Computed values

chalcopyrite CdGeAs2, O at an interstitial site
functional: the study of a defect (r2SCAN, against HSE06's band edges)
ΔEf of the defect at midgap under optimal growth conditions for its formation: 1.32 eV
ΔEf of the interstitial (EF at mid-gap, μ of the pure element): -1.32 eV

Sr3W2O9 in C2/c, Ni at an interstitial site
functional: the study of a defect (r2SCAN, against HSE06's band edges)
ΔEf of the defect at midgap under optimal growth conditions for its formation: 0.28 eV
ΔEf of the interstitial (EF at mid-gap, μ of the pure element): 0.28 eV

BeZnSi2As4 in I-4, substitutional Sc impurity at the Si site
functional: the study of a defect (r2SCAN, against HSE06's band edges)
ΔEf of the defect at midgap under optimal growth conditions for its formation: 1.46 eV
defect formation energy at mid-gap on the lowest-energy site under the most favorable growth conditions: 1.46 eV

Mg2C3 in Pnnm, N at an interstitial site
functional: the study of a defect (r2SCAN, against HSE06's band edges, with one trapped carrier's self-interaction removed)
ΔEf of the defect at midgap under optimal growth conditions for its formation: 3.83 eV
ΔEf of the interstitial (EF at mid-gap, μ of the pure element): 1.52 eV